With GGA-PBEsol, we obtain for Y5HfN6 (C2/m) a volume of 14 Å³/atom.
Calculations on BaCu2Al (010) (Pmmn) (thickness t = 13.9 Å) with vdW-DF2 yield a calculated band gap of 0.0 eV.
With HSE, we obtain for Cu replacing Mg (Cu(Mg)) in Mg4Rh7As6 (Im-3m) (1 of 8 replaced) a density of states within about 0.4 eV of the Fermi level of 0.252 states/eV per atom.
Calculations on MgZrO3 (R3c) with SevenNet-0+D3(BJ) (machine-learned potential) yield a volume of 12 Å³/atom.
Calculations on Ni2Si (010) (Pmmn) (thickness t = 7.5 Å) with GGA-PBEsol yield a surface energy of 2.2 J/m2.
Calculations on parkerite-type Rh3Bi2Se2 with PET-OMAD-S (machine-learned potential) yield a shear modulus (Hill average) of 26.62 GPa, a Young's modulus (Hill average) of 70.94 GPa and a Poisson's ratio (Hill average) of 0.333.
Calculations on NiGa2Al (Cmcm) with PET-OMat-S (machine-learned potential) yield a shear modulus (Hill average) of 33.83 GPa, a Young's modulus (Hill average) of 90.86 GPa, a Poisson's ratio (Hill average) of 0.343, a longitudinal speed of sound in a polycrystal of 4.751 km/s, a transverse speed of sound in a polycrystal of 2.324 km/s and an elastic Debye temperature of 315.7 K.
Calculations on ordered Zr0.6Ti0.4N (001) (I4/mmm) (thickness t = 11.1 Å) with r²SCAN+D3(BJ)-ATM yield a work function of 1.9 eV.
Calculations on Au replacing Pt (Au(Pt)) in PtAg3 (Pm-3m) (1 of 8 replaced) with MACE-MPA-0 (machine-learned potential) yield a substitution energy of -0.2 eV.
With r²SCAN, we obtain for Pt replacing Ni (Pt(Ni)) in NiIn2Te4 (I-4) (1 of 5 replaced) a density of states within about 0.4 eV of the Fermi level of 0.715 states/eV per atom.
Calculations on Te substituting for P (site 3 of 8) in InGa7P8 (R3m) (1 in 24) with OFR2 (remark: doubtful: it includes the strain energy of another functional's geometry) yield a substitution energy of 1.5 eV.
Calculations on ordered Hf0.5Zr0.5V2 (F-43m) with optB88-vdW yield a density of states within about 0.4 eV of the Fermi level of 1.920 states/eV per atom.